Within r2SCAN, the (01-18) facet of AlPmO3 (space group R-3c) is found to have a γ_surf of 1.74 J/m².

Within r2SCAN, the (210) facet of CdMg2As2 (space group Pmma) (remark: perhaps lowered by a distortion) is found to have a γ_surf of 0.49 J/m².

Within r2SCAN+U+rVV10, the (11-1) facet of copper(I) nitrate (space group Cc) is found to have a γ_surf of 0.32 J/m².

Within r2SCAN, the (31-1) facet of Pb5InLa (space group Cm) is found to have a γ_surf of 0.41 J/m².

The (11-21) facet of SnInCuCo2Ta2HfGe (space group P3m1) (spin-paired calculation) was studied in r2SCAN (remark: may be polar), where its γ_surf equals 2.19 J/m².

Within r2SCAN, the (001) facet of orthorhombic TiGdO3 is found to have a γ_surf of 1.38 J/m².

The (20-21) facet of Os2LaB2 (space group P6_222) was studied in r2SCAN+rVV10, where its γ_surf equals 2.10 J/m².

The (101) facet of MnLaSi (space group Pnma) was studied in r2SCAN, where its γ_surf equals 0.92 J/m².